DFT results

KSrVO$_{4}$ (potassium strontium vanadium oxide) [P2$_{1}$2$_{1}$2$_{1}$, orthorhombic] was studied in r²SCAN, where its upper limit of the phonon spectrum equals 918 cm⁻¹, its maximum longitudinal phonon frequency at the Gamma point equals 918 cm⁻¹, its average phonon wavenumber equals 330 cm⁻¹, its Debye temperature from the mean lattice vibrational frequency equals 633 K, its largest phonon band gap equals 379 cm⁻¹ and its phonon zero-point energy E$_{ZP}$ equals 61.3 meV atom⁻¹. Within r²SCAN+rVV10, C$_{6}$H$_{8}$CoO$_{4}$ [C2/c, monoclinic] is found to have a Co phonon band center of 196 cm⁻¹, a H phonon band center of 1658 cm⁻¹, a C phonon band center of 866 cm⁻¹ and an O phonon band center of 521 cm⁻¹. half-Heusler YPdSb [F$\bar{4}$3m, cubic] was studied in r²SCAN (remark: signs depend on the cell's orientation), where its piezoelectric strain tensor component d$_{14}$ equals 6.6 pC/N. TeSe$_{2}$O$_{6}$ [R3, rhombohedral] was studied in r²SCAN+rVV10, where its mean atomic volume equals 15.4 Å³/atom. Within r²SCAN + spin-orbit coupling, BiPdSbO6 [P-31c] (remark: The undoped crystal's own electrons and holes change the coefficient by 10 μV/K or more up to 10¹⁸ per cm³ at 900 K, and the second set's often at heavier doping and lower temperature too. Those values hang on the gap, and on giving electrons and holes the same relaxation time. r2SCAN usually makes a gap too narrow. HSE06 gives these bands a gap of 2.10 eV) is found to have a Seebeck coefficient at zero doping and 900 K with 1/τ(E) ∝ DOS(E) of -98 uV/K. Within r²SCAN+rVV10, TlBaAsS$_{4}$ [P2$_{1}$/m, monoclinic] is found to have an RMS atomic displacement (As, a axis, 298 K) of 0.127 Å, an RMS atomic displacement (As, b axis, 298 K) of 0.113 Å, a √⟨u_c²⟩ of As at 298 K of 0.131 Å, an RMS atomic displacement (S, a axis, 298 K) of 0.149 Å, an RMS atomic displacement (S, b axis, 298 K) of 0.143 Å and a √⟨u_c²⟩ of S at 298 K of 0.145 Å. Within r²SCAN, HfZrC$_{2}$ (hafnium zirconium carbide) [P4/mmm, tetragonal] is found to have a minimum hafnium–carbon bond distance d$_{min}$ of 2.34 Å and a minimum zirconium–carbon bond distance d$_{min}$ of 2.34 Å. Cu6TaNbSe8 [F-43m] was studied in r²SCAN, where its average LO phonon energy equals 32 meV. BaYMnSe$_{4}$ (barium yttrium manganese selenide) [P$\bar{1}$, triclinic] was studied in r²SCAN+rVV10 (remark: has imaginary modes), where its maximum imaginary frequency in the phonon spectrum (given as negative) equals -19 cm⁻¹, its upper limit of the phonon spectrum equals 283 cm⁻¹ and its maximum longitudinal phonon frequency at the Gamma point equals 282 cm⁻¹. Ba$_{3}$In$_{2}$MoO$_{9}$ (barium indium molybdenum oxide) [Immm, orthorhombic] was studied in r²SCAN, where its Ba RMS displacement per axis at 0 K equals 0.037 Å, its In RMS displacement per axis at 0 K equals 0.031 Å, its Mo RMS displacement per axis at 0 K equals 0.030 Å and its O RMS displacement per axis at 0 K equals 0.064 Å. Within r²SCAN, YScWO6 [P-31c] is found to have an energy above hull (E$_{hull}$) of 33 meV atom⁻¹, a cohesive energy per atom of 6.92 eV/atom, a crystal density of 5.99 g/cm3 and an E$_{form}$ (SOC) of -3.226 eV/atom. MgSnTeO$_{6}$ [P$\bar{3}$1c, trigonal] (evaluated at temperature T = 600 K) was studied in r²SCAN, where its lattice heat conductivity equals 9.5 W/mK, its isotopically pure κ$_{ph}$ equals 9.6 W/mK, its lattice thermal conductivity of a polycrystal with 100 nm grains equals 6.5 W/mK, its lattice thermal diffusivity equals 2.8 mm²/s, its C$_{V}$ equals 3.41 MJ/(m³ K) and its heat-capacity-weighted phonon–phonon linewidth in per cent of frequency equals 1.7. BaSr$_{2}$CaSb$_{2}$O [I4mm, tetragonal] was studied in HSE06 + spin-orbit coupling, where its intrinsic a-axis thermopower at 600 K equals -149 uV/K, its intrinsic a-axis thermopower at 900 K equals -152 uV/K, its intrinsic Seebeck coefficient along the c axis at 600 K equals -1088 uV/K and its intrinsic Seebeck coefficient along the c axis at 900 K equals -692 uV/K. fcc Ir [Fm-3m] was studied in r²SCAN, where its α$_{V}$/3 at 300 K equals 6.4 10⁻⁶/K, its linear thermal expansivity α averaged over the range 300–1000 K equals 6.7 10⁻⁶/K, its fully quasi-harmonic thermal expansion coefficient at 300 K equals 6.7 10⁻⁶/K, its electronic contribution to the thermal expansion coefficient equals 0.1 10⁻⁶/K, its thermodynamic Gruneisen parameter (300 K) equals 2.51 and its thermal pressure coefficient at 300 K equals 7.2 MPa/K. In experiments on it, the linear thermal expansion coefficient is 6.8 10⁻⁶/K (293 K) and the Grüneisen parameter is 1.97. SrCuP2O7 [P21/c] was studied in r²SCAN, where its magnetic moment per atom equals 0.00 μB/atom. Within r²SCAN, Sn(SeO$_{3}$)$_{2}$ [P2$_{1}$/c, monoclinic] is found to have a phonon-induced slope of E$_{g}$(T) at 300 K without thermal expansion of -1.18 meV/K, an electron-phonon zero-point renormalization of the band gap (fixed lattice) of -538 meV and a vibrational correction to the static bandgap at 300 K without lattice expansion of -781 meV. Ag$_{2}$CdSiSe$_{4}$ [I$\bar{4}$2m, tetragonal] was studied in r²SCAN+rVV10, where its E$_{form}$ equals -0.41 eV/atom. brannerite-type CuV$_{2}$O$_{6}$ [C2/m, monoclinic] was studied in r²SCAN and HSE06, where its strongest IR peak position equals 523 cm⁻¹, its absolute infrared intensity of the most intense band equals 4381 km/mol, its total IR intensity equals 11541 km/mol and its highest LO frequency of the IR-active modes equals 988 cm⁻¹. K$_{2}$HAsO$_{4}$·6H$_{2}$O [Cc, monoclinic] was studied in r²SCAN (remark: signs depend on the cell's orientation), where its lattice contribution to the linear electro-optic coefficient r$_{51}$ equals 1.05 pm/V, its lattice contribution to the linear electro-optic coefficient r$_{31}$ equals 0.91 pm/V, its lattice contribution to the linear electro-optic coefficient r$_{33}$ equals -1.14 pm/V, its lattice contribution to the linear electro-optic coefficient r$_{13}$ equals 0.78 pm/V, its lattice contribution to the linear electro-optic coefficient r$_{23}$ equals 0.61 pm/V and its lattice contribution to the linear electro-optic coefficient r$_{53}$ equals 0.40 pm/V. Within r²SCAN + spin-orbit coupling, electron transport in BaSiO$_{3}$ [C2/c, monoclinic] is found to have a Seebeck coefficient at 600 K and a carrier concentration of 1e+18 cm⁻³ of -488 uV/K, a Seebeck coefficient at 600 K and a carrier concentration of 1e+19 cm⁻³ of -293 uV/K and a Seebeck coefficient at 600 K and a carrier concentration of 1e+20 cm⁻³ of -121 uV/K. Be$_{2}$GeSiP$_{4}$ [I$\bar{4}$, tetragonal] was studied in r²SCAN, where its √⟨u_c²⟩ of P at 298 K equals 0.072 Å and its rms vibrational amplitude of phosphorus in a direction perpendicular to c at 298 K equals 0.072 Å. GeNb2O6 [Cc] was studied in HSE06, where its ion-clamped dielectric constant equals 5.39, its index of refraction (n) equals 2.32, its optical anisotropy Δn equals 0.167, its optical reflectivity at photon energies below E$_{g}$ equals 0.158 and its high-frequency polarizability α$_{∞}$ equals 16.2 Å³ per formula unit. MgHg$_{2}$Cd$_{2}$Se$_{5}$ (magnesium mercury cadmium selenide) [I$\bar{4}$m2, tetragonal] was studied in r²SCAN+rVV10 and r²SCAN, where its largest thickness-shear coupling k² equals 3.4 %, its largest effective transverse piezoelectric coefficient of a clamped film equals 0.35 C/m² and its maximum energy harvesting figure of merit equals 1.0 GPa. Within r²SCAN+U, BaDy$_{2}$MnO$_{5}$ (barium dysprosium manganese oxide) [Pnma, orthorhombic] is found to have an upper limit of the phonon spectrum of 618 cm⁻¹, a maximum longitudinal phonon frequency at the Gamma point of 608 cm⁻¹, an average phonon wavenumber of 272 cm⁻¹, a Debye temperature from the mean lattice vibrational frequency of 522 K, a largest phonon band gap of 0 cm⁻¹ and a phonon zero-point energy E$_{ZP}$ of 50.6 meV atom⁻¹. Within r²SCAN+rVV10, Ag$_{2}$SbF$_{8}$ [C2/m, monoclinic] (remark: has imaginary modes; without LO-TO splitting) is found to have an ω$_{max}$(Γ) of 653 cm⁻¹. TiSnO$_{3}$ (titanium tin oxide) [P2$_{1}$/m, monoclinic] (evaluated at temperature T = 300 K) was studied in r²SCAN+rVV10, where its frequency at which the normalised accumulated lattice thermal conductivity for 100 nm crystallites reaches 50% equals 72 cm⁻¹ and its frequency at which the normalised accumulated lattice thermal conductivity for 100 nm crystallites reaches 90% equals 354 cm⁻¹. Within r²SCAN+rVV10, Mg$_{3}$MnSe$_{4}$ (magnesium manganese selenide) [Pmn2$_{1}$, orthorhombic] is found to have a Mg RMS displacement per axis at 298 K of 0.127 Å, a Mn RMS displacement per axis at 298 K of 0.127 Å and a Se RMS displacement per axis at 298 K of 0.118 Å. Free holes in BaY$_{2}$S$_{4}$ (barium yttrium sulfide) [Pnma, orthorhombic] was studied in HSE06 + spin-orbit coupling, where its Seebeck coefficient at 600 K and a carrier concentration of 1e+18 cm⁻³ equals 608 uV/K, its Seebeck coefficient at 600 K and a carrier concentration of 1e+19 cm⁻³ equals 411 uV/K, its Seebeck coefficient at 600 K and a carrier concentration of 1e+20 cm⁻³ equals 223 uV/K and its Seebeck coefficient at 600 K and a carrier concentration of 1e+21 cm⁻³ equals 87 uV/K. Within r²SCAN, La$_{3}$CuO$_{6}$ (lanthanum copper oxide) [P2/m, monoclinic] (evaluated at temperature T = 300 K) is found to have a median mean free path of heat carriers of 33 nm, a thermal-conductivity-weighted median phonon group velocity of 2.9 km/s and a median τ$_{ph}$ (heat carriers) of 10 ps. IrAsS [Pca2$_{1}$, orthorhombic] was studied in r²SCAN + spin-orbit coupling, where its S (undoped, 900 K) equals -291 uV/K. Within HSE06 + spin-orbit coupling, electron transport in Sr$_{6}$YGa(BO$_{3}$)$_{6}$ [R$\bar{3}$, rhombohedral] is found to have a Seebeck coefficient at 900 K and a carrier concentration of 1e+18 cm⁻³ of -552 uV/K, a Seebeck coefficient at 900 K and a carrier concentration of 1e+19 cm⁻³ of -355 uV/K and a Seebeck coefficient at 900 K and a carrier concentration of 1e+20 cm⁻³ of -170 uV/K. Ca$_{5}$Cr$_{3}$O$_{12}$Cl [P6$_{3}$, hexagonal] (evaluated at temperature T = 300 K) was studied in r²SCAN+U, where its a-axis lattice thermal conductivity of a single 100 nm grain equals 1.1 W/mK, its lattice thermal conductivity along the b axis within a single 100 nm grain equals 1.1 W/mK and its κ$_{L}$ along c in a single 100 nm grain equals 1.8 W/mK.